Computed values

Task: estimate the HSEsol result for the Mn6Ge2P (10-10) surface (#189) (film thickness 16.4 Å).
Answer: density of states within about 0.2 eV of the Fermi level 0.427 states/eV per atom, spin polarisation near the Fermi level -23.06 % and largest spin moment on one atom 4.008 μB

Task: estimate the DFT-PBEsol result for the (010) surface of orthorhombic Cu2GeSe3 (Imm2) (5.8 Å film).
Answer: density of states within about 0.2 eV of the Fermi level 0.256 states/eV per atom